{"compound": "Fe₃Os₂Sb₅Ta₅", "space_group": "Imm2", "method": "PBE", "energy of formation [eV/atom]": -0.24}
{"compound": "InNb₃", "space_group": "Pm3̄n", "method": "r2SCAN", "energy of formation [eV/atom]": -0.05}
{"compound": "ThSb", "space_group": "Pm-3m", "method": "PBE", "energy of formation [eV/atom]": -0.81}
{"compound": "ReW", "space_group": "Pm3̄m", "method": "r2SCAN", "energy of formation [eV/atom]": 0.06}
{"compound": "AuLaPt", "space_group": "P6̄2m", "method": "r2SCAN+rVV10", "energy of formation [eV/atom]": -1.01}
{"compound": "CaCdPd₂", "space_group": "Cmmm", "system": "NM calculation", "method": "r2SCAN", "energy of formation [eV/atom]": -0.59}
{"compound": "BeNaP", "space_group": "Pnma", "method": "LAK", "energy of formation [eV/atom]": -0.43}
{"compound": "F₆Na₃V", "space_group": "P2₁/c", "method": "r2SCAN+U", "energy of formation [eV/atom]": -3.13}
{"compound": "As₂CrKSe₇", "space_group": "C2", "method": "r2SCAN", "energy of formation [eV/atom]": -0.43}
{"compound": "AgNi2F6", "space_group": "P21/c", "method": "r2SCAN+rVV10", "energy of formation [eV/atom]": -1.93}
{"compound": "Ba₅F₁₀H₂Se₃", "space_group": "P1", "method": "r2SCAN+rVV10", "energy of formation [eV/atom]": -3.12}
{"compound": "AgAlS₄Sn", "space_group": "Imma", "method": "r2SCAN", "energy of formation [eV/atom]": -0.71}